First-principles data

We ran HSE06 on r²SCAN+rVV10 geometries on the antipolar Pbca phase of Hf₀.₅Zr₀.₅O₂ with Er substituted on 6.25% of the cation sites and 1.56% of the O sites vacant for charge compensation (coherent with the (111) plane of the polar phase at -2% biaxial strain, in its own most stable orientation, one SQS supercell (Hf₁₅Zr₁₅Er₂O₆₃)) (remark: not checked against measurements; 4f levels left out) and found that its highest occupied level relative to that of the polar Pca2_1 film, aligned at the anions is -0.10 eV and its ΔE_CBM vs polar Pca21 film (anion alignment) is -0.05 eV.
When lanthanum and niobium co-doped ZrO₂, antipolar orthorhombic phase (Pbca), at 6.25% and 6.25% of cation sites, respectively (coherent with the (001) plane of the polar phase at 0% biaxial strain, in its own most stable orientation, one SQS supercell (Zr₂₈La₂Nb₂O₆₄)) is calculated with HSE06 on r²SCAN+rVV10 geometries (remark: not checked against measurements), the highest occupied level relative to that of the polar Pca2_1 film, aligned at the anions is -0.05 eV and the ΔE_CBM vs polar Pca21 film (anion alignment) is -0.10 eV.